Computed values

| Formula | Case | Theory | Remark | Result |
|---|---|---|---|---|
| C dangling bond back-bonded to three Si atoms near the interface of SiO2 on the polar (0001) and (000-1) faces of 4H-SiC | 0.8 Å into the 4H-SiC from interface 2, the C face, (000-1), of 4H-SiC against SiO2, total charge 0, reaction: C• + H2 → C-H + H | r2SCAN+rVV10 | one path at one site in one model; the same calculation in HSE06 missed its lab check | forward reaction barrier 0.15 eV |
| near-interface Si dangling bond backed by three Si, SiO2 on Si(001), model 3 | 0.8 Å into the Si from interface 2, total charge +1, reaction: Si-H + H in a bond of the channel → bare Si + H2 | HSE06 hybrid DFT | one path at one site in one model; the H2 is bound to the site; the reactants have a lower arrangement; this method missed its lab check | forward reaction barrier 0.84 eV; ΔE_rxn 0.47 eV |
| an O vacancy near the interface of monoclinic HfO2(001) on amorphous SiO2 | 0.6 Å into the amorphous SiO2 from interface 1, total charge +1, reaction: H in the O vacancy → the vacancy + H on a nearby anion | HSE06 hybrid DFT | one path at one site in one model; not checked against measurements | forward reaction barrier 2.14 eV; activation energy for the reverse reaction, E_a,r 0.88 eV; ΔE_rxn 1.25 eV |
| N3≡Ga• dangling bond near the Si3N4/Al0.25Ga0.75N polar-face interfaces | 0.6 Å into the Al0.25Ga0.75N from interface 1, the metal face, (0001), of Al0.25Ga0.75N against Si3N4, total charge 0, reaction: among the atoms of Ga• + HF, a step that breaks Al-H and N-H and forms H-H | LC-ωPBE | one path at one site in one model; a more direct path may be much lower; a carrier stays in the bands, so the reacting atoms have another charge; not checked against measurements | forward reaction barrier 1.04 eV; activation energy for the reverse reaction, E_a,r 0.13 eV |